First-principles data

| formula | space group | system | method | remark | result |
|---|---|---|---|---|---|
| ordered Hf0.5Zr0.5O2 | Pc, No. 7 | F(O)-Si(Hf) complex, polar orthorhombic phase, Hf and Zr in alternate (001) planes, charge -1, on the O site with 2 Hf at 2.13 to 2.25 Å and 2 Zr at 2.13 to 2.26 Å, atom: Si with 3 O at 1.73 to 1.80 Å, part of the defect | HSE06 ΔSCF on r²SCAN geometries | such values missed their lab check; the frozen core may make Si's shifts 10 to 20% too large | Si 2p core-level binding energy shift relative to substitutional Si on the Hf site in charge state 0 -2.89 eV |
| rhombohedral aluminum trifluoride | - | Na(i) | DD-RSH-CAM | a lower state may be missing; this method missed its lab check on levels | ZPL energy for hole capture by the 0 charge state 14.87 eV; d_FC (hole capture, initial charge state 0) 3.90 eV; mean phonon energy ħω for hole capture at q = 0 53 meV; lower-bound Huang-Rhys factor for capture of a hole by the defect with charge 0 73.9; classical hole capture barrier from the configuration coordinate diagram (initial charge 0) 7.72 eV; PL band maximum ħω_max for radiative capture of a VBM hole in charge state 0 10.97 eV |
| Si2H6(ads) → SiH3SiH2(ads) + H(ads) on CoSi(100) with mixed Co/Si termination | - | - | optB88-vdW//rev-vdW-DF2 | the same calculation in rev-vdW-DF2 missed its lab check; the barrier may be too low, as DFT didn't follow the whole path; it probably has a faster way to split | activation barrier relative to the adsorbed reactant 0.23 eV; E_TS relative to the gas-phase reactant -1.82 eV |
| amorphous phase of Rh80P20 | - | melt-quench model | r²SCAN on PBEsol geometries | a learned potential made the glass | approximate fraction of the projected DOS at the Fermi energy on Rh atoms 99 %; approximate fraction of the projected DOS at the Fermi energy on P atoms 1 % |
| reaction Ru(C2H5)Cp(CO)2* → Ru(C2H4)Cp(CO)2* + H* on Ru(0001) precovered with 1.9 (Cp) per nm² | - | slab cell with a surface area of 1.59 nm² | optB88-vdW//rev-vdW-DF2 | the same calculation in rev-vdW-DF2 missed its lab check on clean surfaces' barriers | activation barrier relative to the adsorbed reactant 0.95 eV; E_TS relative to the gas-phase reactant -1.75 eV; transition-state destabilisation relative to the clean surface, both energies referenced to the gas (positive = less stable) 0.13 eV |
| isolated K⁰–Fe⁰ atom pair | - | CM-frame energies, classical scattering off the repulsive wall of the lowest electronic state found | scalar-relativistic PBE0 | not checked against measurements | transport cross-section σ_tr at E = 100 eV 3.07 Å²; transport cross-section σ_tr at E = 300 eV 1.81 Å²; transport cross-section σ_tr at E = 1000 eV 0.965 Å²; transport cross-section σ_tr at E = 3000 eV 0.461 Å² |
| amorphous HfO2 with 6.7×10¹⁴ OH/cm² | - | bis(ethylcyclopentadienyl)ruthenium adsorbed on a full inhibitor layer of (dimethylamino)trimethylsilane (bound by SiMe3(NMe2) + H* → SiC3H9* + C2H7N; 2.5 per nm²), in-plane cell area 1.19 nm² | HSE06-D3(BJ)//r²SCAN+rVV10 | not checked against measurements; one patch of a glass that a learned potential made | molecular adsorption energy, E(surface + molecule) − E(surface) − E(molecule) -1.01 eV |
| dangling bond on nitrogen bridging two silicon atoms, with hydrogen introduced, near the interface of a Si3N4 film on (001)-oriented Si | - | a-Si3N4 side of interface 1, d = 3.1 Å | HISS | one site in one model; a lower structure may be missing; not checked against measurements | binding energy of H relative to a free H atom (positive if bound), charge state 0 before and after binding 4.79 eV; binding energy E_b with respect to a free H atom (E_F at the Si VBM, E_b > 0 if bound) 4.79 eV; binding energy relative to an isolated H atom with the Fermi level at Si midgap (positive = bound) 4.22 eV; energy gained on binding a free hydrogen atom when the Fermi level lies at the conduction band minimum of silicon 3.52 eV |